{"compound": "Cs₂SiOS₂", "space_group": "#12", "method": "r2SCAN+rVV10", "theoretical density [g/cm^3]": 3.48, "energy above the lowest-energy combination of other phases [meV per atom]": 47, "E_coh per atom [eV per atom]": 4.35}